[DFT (PBEsol)] hydroxylated (101) face of α-cristobalite SiO2 with 4.9 OH nm⁻² present as single silanols, band of the Si-O stretch of O bonded to In and Si (one mode per cell) at the reacting site after the step O-SiMe3* + InMe3 → O-InMe2* + SiMe4 (earlier: SiMe3(NMe2) binds at O-H and loses NMe2 as HNMe2), cell area 1.6 nm² (remark: such values missed their lab check in r2SCAN+rVV10; another conformer than in r2SCAN+rVV10; the product may have lower forms): harm. freq. = 975 cm^-1
[RPBE at r2SCAN's lattice] rutile germanium(IV) oxide (P4_2/mnm, No. 136), gallium–nitrogen defect pair (Ga_Ge–N_O), charge +4, C1 symmetry, local vibrational mode: the highest of 2 found about its light atoms, mainly a stretch of O-N (remark: its lab check passed, but had no case like this): harm. freq. = 1232 cm^-1
[r2SCAN+rVV10] clean Ru(0001) surface, loss peak (mostly the Si-H stretch of SiH bonded to three Ru) in the infrared difference spectrum (after less before, reacting groups only, field normal to the surface, 20 cm-1 line width) of the step Cl* + SiH3* → SiH3Cl (earlier: SiH3Cl dissociates at its bond to Cl), cell area 1.0 nm² (remark: such values missed their lab check in r2SCAN+rVV10; the product may have lower forms): harm. freq. = 2205 cm^-1
[HSE06 at r2SCAN's lattice] m-hafnium(IV) oxide, sulfur–tin defect pair (S_O–Sn_Hf), charge +4, at a 3-fold site of O, C1 symmetry, local vibrational mode: the highest of 2, mainly a stretch of O-S (remark: its lab check passed, but had no case like this): harm. freq. = 1019 cm^-1